Formula; Symmetry; Case; Method; Mean N–Si distance over 3 neighbors of the defect N atom in a 64-site cell with one k-point [angstrom]
diamond cubic Si; Fd-3m; As on Si's site next to N on Si's site, charge 0, C3v symmetry; PBEsol at r²SCAN's lattice; 1.837